First-principles data

1. CoAl in Pm-3m, free-standing 1.2 nm thick (110) film, 6 atomic layers: r2SCAN on rescaled PBEsol geometries Fermi-level DOS per atom 0.518 states/(eV atom)
2. NbSi2 (niobium disilicide) in P6_222, anti-site disordering, chemical long-range order 0.90 on a scale from 0 for random to 1 for ordered: DFT (PBEsol) Fermi-level DOS per atom 0.38 states/(eV atom), E − E_perfect per atom 0.129 eV/atom
3. Al (aluminum) in Fm-3m, free-standing [110] nanowire (d = 0.66 nm), 6 atoms per unit cell: RPBE on rescaled r2SCAN geometries Fermi-level DOS per atom 0.640 states/(eV atom)
4. Co in P63/mmc, free-standing 1.78 nm thick (0001) film, 9 atomic layers: DFT (PBEsol) Fermi-level DOS per atom 0.845 states/(eV atom)
5. Mo in Im-3m, free-standing 0.63 nm thick (100) film, 4 atomic layers, with 10.1 F atoms/nm² adsorbed in an ordered layer on the top face: RPBE on rescaled r2SCAN geometries DOS at EF per conductor atom 0.689 states/(eV atom)
6. TaP (tantalum phosphide) in I4_1md, freestanding 1.74-nm-thick (112)-oriented thin film, 16 atomic layers thick, inequivalent surfaces, Ta termination on top: PBEsol + non-self-consistent spin-orbit coupling on rescaled r2SCAN geometries (remark: functionals differ widely on its moments) Fermi-level DOS per atom 0.387 states/(eV atom)
7. Ta (tantalum) in Im-3m, freestanding 0.47-nm-thick (110)-oriented thin film, 2 ML thick: r2SCAN meta-GGA Fermi-level DOS per atom 1.62 states/(eV atom)
8. RhAl in Pm-3m, free-standing 0.57 nm diameter [110] nanowire, 8 atoms per repeat, as Al4Rh4: PBEsol + non-self-consistent spin-orbit coupling on rescaled r2SCAN geometries Fermi-level DOS per atom 0.449 states/(eV atom)